Calculated properties

rev-vdW-DF2 run on clean wurtzite ZnO(10-10) slab, ordered monolayer of the amine C18H39N (R-NH2 → RNH2*, R = octadecyl), areal density 4.47 nm⁻², 3-molecule supercell (remark: this kind of calculation missed its lab check; such changes were mostly too negative) finished: change in work function on coating (the step in the vacuum level, with no band bending) = -2.58 eV